Computed values

Compound  Symmetry  Functional  Cell volume per atom [Å³ per atom]
rhombohedral Co2 Ga4 V1  R-3m, rhombohedral  DFT-r2SCAN  13